hexagonal Fe₃GeV₂ (P6₃/mmc, no. 194) was studied in r2SCAN meta-GGA, where its ħω_p (intraband, unscreened) equals 2.23 eV, its minimum unscreened plasma energy over polarizations equals 2.18 eV, its ħω of the lowest plasmon equals 19.42 eV, its solar absorptance α_s (opaque) equals 42 %, its visible transmittance T_vis at a film thickness of 10 nm equals 20 % and its bandwidth of hyperbolic dispersion equals 0.00 eV.

LaNiAsN (P4/nmm) was studied in r2SCAN meta-GGA, where its ħω_p (intraband, unscreened) equals 3.35 eV, its minimum unscreened plasma energy over polarizations equals 2.15 eV, its ħω of the lowest plasmon equals 13.97 eV, its solar absorptance α_s (opaque) equals 62 %, its visible transmittance T_vis at a film thickness of 10 nm equals 48 % and its bandwidth of hyperbolic dispersion equals 0.00 eV.

Within r2SCAN meta-GGA, tetragonal Hf₄Ir₅Y (P4/mmm, no. 123) is found to have a ħω_p (intraband, unscreened) of 4.82 eV, a minimum unscreened plasma energy over polarizations of 1.39 eV, a ħω of the lowest plasmon of 15.73 eV, a Q_LSP (−ε′/ε″) at 633 nm of 0.16, a solar absorptance α_s (opaque) of 42 % and a visible transmittance T_vis at a film thickness of 10 nm of 40 %.

hexagonal Ge₄Zr₅ (P6₃/mcm, no. 193) was studied in r2SCAN meta-GGA, where its ħω_p (intraband, unscreened) equals 3.06 eV, its minimum unscreened plasma energy over polarizations equals 2.40 eV, its ħω of the lowest plasmon equals 17.48 eV, its solar absorptance α_s (opaque) equals 48 %, its visible transmittance T_vis at a film thickness of 10 nm equals 23 % and its bandwidth of hyperbolic dispersion equals 0.00 eV.